RhPtZn$_{6}$ (Pmm2) was studied in r²SCAN, where its volume-normalized absorption cross section of a small nanosphere in water (400–700 nm) equals 20 μm²/μm³ and its volume-normalized absorption cross section of a small nanosphere in water (700–1350 nm) equals 4.3 μm²/μm³.
ZrTiRu (Imma) was studied in r²SCAN, where its volume-normalized absorption cross section of a small nanosphere in water (400–700 nm) equals 11 μm²/μm³ and its volume-normalized absorption cross section of a small nanosphere in water (700–1350 nm) equals 3.6 μm²/μm³.
Within r²SCAN, Ca2PtGa2 (C2/m) is found to have a volume-normalized absorption cross section of a small nanosphere in water (400–700 nm) of 26 μm²/μm³ and a volume-normalized absorption cross section of a small nanosphere in water (700–1350 nm) of 6.8 μm²/μm³.
Within r²SCAN, ScVRu$_{2}$ (Fm$\bar{3}$m) is found to have a volume-normalized absorption cross section of a small nanosphere in water (400–700 nm) of 7.9 μm²/μm³ and a volume-normalized absorption cross section of a small nanosphere in water (700–1350 nm) of 2.5 μm²/μm³.
LiSc2MgHg4 (R-3m) was studied in r²SCAN, where its volume-normalized absorption cross section of a small nanosphere in water (400–700 nm) equals 16 μm²/μm³ and its volume-normalized absorption cross section of a small nanosphere in water (700–1350 nm) equals 6.7 μm²/μm³.
Al$_{5}$Si (Cm) was studied in r²SCAN, where its volume-normalized absorption cross section of a small nanosphere in water (400–700 nm) equals 1.8 μm²/μm³ and its volume-normalized absorption cross section of a small nanosphere in water (700–1350 nm) equals 0.52 μm²/μm³.
Within r²SCAN, Ba$_{3}$Ge$_{4}$Si$_{2}$ (C2/m) is found to have a volume-normalized absorption cross section of a small nanosphere in water (400–700 nm) of 10 μm²/μm³ and a volume-normalized absorption cross section of a small nanosphere in water (700–1350 nm) of 5.4 μm²/μm³.
Ca$_{2}$Rh$_{4}$Ga$_{3}$Sn (P$\bar{4}$m2) was studied in r²SCAN, where its volume-normalized absorption cross section of a small nanosphere in water (400–700 nm) equals 23 μm²/μm³ and its volume-normalized absorption cross section of a small nanosphere in water (700–1350 nm) equals 5.4 μm²/μm³.
La2Rh2Ir3B4 (Fmmm) was studied in r²SCAN, where its volume-normalized absorption cross section of a small nanosphere in water (400–700 nm) equals 13 μm²/μm³ and its volume-normalized absorption cross section of a small nanosphere in water (700–1350 nm) equals 3.5 μm²/μm³.
Within r²SCAN, MgRhZn6 (P6/mmm) is found to have a volume-normalized absorption cross section of a small nanosphere in water (400–700 nm) of 11 μm²/μm³ and a volume-normalized absorption cross section of a small nanosphere in water (700–1350 nm) of 3.7 μm²/μm³.
Within r²SCAN, CaCu$_{5}$ (P6/mmm) is found to have a volume-normalized absorption cross section of a small nanosphere in water (400–700 nm) of 26 μm²/μm³ and a volume-normalized absorption cross section of a small nanosphere in water (700–1350 nm) of 3.1 μm²/μm³.
Within r²SCAN, Zr$_{4}$RhAg (P4/mmm) is found to have a volume-normalized absorption cross section of a small nanosphere in water (400–700 nm) of 14 μm²/μm³ and a volume-normalized absorption cross section of a small nanosphere in water (700–1350 nm) of 4.5 μm²/μm³.